Crystal, Theory, Remark, Result
"B₆₄N₂₉H₇ glass (at.%, mass density 3.092 g cm⁻³)", r2SCAN+rVV10, a learned potential made the glass; the glass is under strong stress, pressure 25.5 GPa
Sb₃₃S₆₇ glass, r2SCAN+rVV10, a learned potential made the glass, harmonic heat capacity (500 K) 0.392 J/(g K); harmonic heat capacity (600 K) 0.395 J/(g K)